transition state of the gas-phase ligand exchange Ni(dmap)2 + SiH(CH3)3 → NiH(dmap) + Si(CH3)3(OCH(CH2N(CH3)2)(CH3)), singlet path; dmap: 1-dimethylamino-2-propoxide; ωB97X-D3(BJ); Ni-O distance (breaking bond): 1.87 Å; Ni-O Mayer bond order (breaking bond): 0.63; Si-H distance (breaking bond): 1.69 Å; Si-H Mayer bond order (breaking bond): 0.43; Ni-H distance (forming bond): 1.51 Å; Ni-H Mayer bond order (forming bond): 0.51
the gas-phase protolysis NiCp(NO) + HCOOH → Ni(HCOO)(NO) + CpH; ωB97X-D3(BJ) (remark: spin-contaminated); Ni-O distance (new bond in the first product): 2.02 Å; Ni-O Mayer bond order (new bond in the first product): 0.95; Hirshfeld charge on the Ni in the first product: 0.31 e
transition state of the gas-phase silylation Ni(dmap)2 + SiH2Cl2 → Ni(SiHCl2)(dmap) + Hdmap, triplet path, step 1 of 2; Hdmap: 1-dimethylamino-2-propanol, dmap: 1-dimethylamino-2-propoxide; ωB97X-V; Ni-O distance (bond that the reaction breaks): 1.99 Å; Ni-O Mayer bond order (bond that the reaction breaks): 0.82; H-Si distance (bond that the reaction breaks): 1.72 Å; H-Si Mayer bond order (bond that the reaction breaks): 0.69; Ni-Si distance (bond that the reaction forms): 3.53 Å; Ni-Si Mayer bond order (bond that the reaction forms): 0.03